Calculations on CuPt8 (space group No. 139) with GFN1-xTB (tight binding) yield a frequency of the lowest Γ-point optical mode (negative values denote imaginary frequencies) of 68.24 cm^-1.